Task: estimate the a mean-field microkinetic model on RPBE//rev-vdW-DF2 (worse than guessing on published processes) result for thermal ALD of Ir on Ir(111) from Ir(Me-amd)(CO)2, then HCOOH (doses: 10 Pa for 2 s then 100 Pa for 10 s, with 5 s purges, Me-amd: N,N'-dimethylacetamidinate) (remark: this model missed its lab check; the model has no sink for the precursor's carbon, so any that stays limits growth; no growth of Ir, with solid C favoured; that may be false, as this functional puts deposition too far uphill; not yet steady).
Answer: net Ir atom uptake per ALD cycle at 100 °C 0.0081 atoms/nm²